First-principles data

- AgYSe2 (space group No. 164): HISS calculated band gap Eg 2.38 eV
- In4K3RbSb4H4 (space group No. 160): HSE06 calculated band gap Eg 1.44 eV
- (11-20)-oriented AlPtBa2 surface (space group No. 160), 4.4 Å film: HSE06 calculated band gap Eg 0.00 eV
- (11-20)-oriented VMnKF6 surface (space group No. 149), 10.9 Å film: HSE06 calculated band gap Eg 3.36 eV
- Ca5Mg (space group P4/mmm), (110) surface, 8.4 Å film: rMS-RPBEl calculated band gap Eg 0.00 eV
- (10-10)-oriented Pt2MgSrSi2 surface (space group No. 164), 11.0 Å film: HSE06 calculated band gap Eg 0.00 eV
- Sc8AsP3Sb4 (space group No. 139): r2SCAN calculated band gap Eg 0.00 eV
- InBr3 (space group No. 12), 2D form, 2 layers: GW (G0W0@PBEsol) calculated band gap Eg 4.99 eV
- Al3NiPt2Zr3 (space group No. 189): HSE06 calculated band gap Eg 0.00 eV
- D022 VNi3 (space group I4/mmm): LDA calculated band gap Eg 0.00 eV
- Sn3Mg4GeN8 (space group No. 1): PBEsol calculated band gap Eg 1.43 eV
- HgP2 (space group Cm), (11-20) surface, 10.0 Å film: r2SCAN calculated band gap Eg 0.00 eV